First-principles data

* Ru<sub>3</sub>PtIrSi<sub>5</sub> [P4mm]: optB86b-vdW (remark: doubtful: it includes the strain energy of another functional's geometry) formation energy from the elements -0.43 eV per atom